DFT (PBEsol) predicts that MgAg₂SnS₄ (space group P4̄2m) (-1% (001) biaxial strain) has a strain energy Es of 0.756 meV per atom and a half-trace of the in-plane stress tensor (compression negative) of -0.494 GPa.
HSE06 hybrid DFT gives SnGe (space group P6̄m2) (-3% strain applied along the [0001] axis) a calculated band gap Eg of 0.00 eV.
GFN1-xTB (tight binding) predicts that Be₃ZnSe₄ (space group P4̄3m) (under an applied pressure of 7.5 GPa) (remark: without LO-TO splitting) has a highest phonon wavenumber at q = 0 (without LO–TO splitting) of 611 1/cm.
SOGGA predicts that InCu (space group P6₃/mmc) has a DOS within ~0.2 eV of EF of 0.437 states/eV per atom and a Fermi-surface average of vF of 10.37 10⁵ m/s.